First-principles data

BaSrGaSbO6 (space group F-43m), (100) surface, against: water; band alignment (HSE06, as a correction to r2SCAN+rVV10) (remark: from the mean of two faces 2.4 eV apart; about 1.6 eV less on a face of like energy); limiting overpotential available for splitting neutral water on the most stable crystal face at the HSE06 level: 0.57 eV
Li2SiTeS2(100) slab (space group Cmc21, orthorhombic), against: water; band alignment (HSE06, as a correction to r2SCAN+rVV10); limiting overpotential available for splitting neutral water on the most stable crystal face at the HSE06 level: 0.73 eV
LiAgAl2Se4(101) slab (space group I-4, tetragonal), against: water; band alignment (HSE06, as a correction to r2SCAN+rVV10) (remark: from the mean of two faces 0.5 eV apart); limiting overpotential available for splitting neutral water on the most stable crystal face at the HSE06 level: 0.67 eV